DFT results

r2SCAN+rVV10 gives the reaction N-H* + SiPh(OMe)3 → N-SiPh(OMe)2* + MeOH (first ligand exchange) on β-Si3N4(0001) substrate with reactive-site densities of 6.0 NH2/nm² and 6.0 NH/nm² (1.50 nm² cell) a transition-state Bader charge of the reacting N atom of -1.88 e, a transition-state Bader charge of the reacting H atom of 0.54 e, a transition-state Bader charge of the reacting Si atom of 3.18 e and a transition-state Bader charge of the reacting O atom of -1.24 e.